First-principles data

BLYP run on Ruddlesden–Popper Ti₂Sr₃O₇ finished: a = 3.970 Å, c-axis length = 20.666 Å [measured: a = 3.9 Å (Ruddlesden-Popper n=2)]